Simulation summary

DFT-r2SCAN gives triclinic indium tin silicide In2Sn3Si2 (P1) (remark: the magnetic order is undecided) a largest atomic moment of 0.10 μB, a magnetisation of 0.00 T and a size of the spin polarisation at Fermi level of 13 %. r2SCAN+rVV10 gives triclinic SnSc2SiSe6 (P-1) a calculated band gap of 1.22 eV. DFT-r2SCAN gives tetragonal intermetallic TaFe3Co8Ga4 (P4/mmm) a bulk modulus of 195 GPa. DFT-r2SCAN gives rhombohedral sodium lithium iron oxide Na3LiFe4O12 (R-3) a formation energy of -1.52 eV per atom.